Computed values

According to HISS, MgPbSSe in C2/m has a bulk modulus K of 63 GPa.
According to PET-OMat-S (machine-learned potential), YOs₂Al₂B in P4/mmm has a G_VRH of 94.21 GPa, a VRH-averaged elastic modulus E of 235.2 GPa, an elastic tensor component C11 of 390.1 GPa, an elastic tensor component C12 of 75.57 GPa, an elastic tensor component C13 of 56.81 GPa and an elastic tensor component C33 of 267.7 GPa.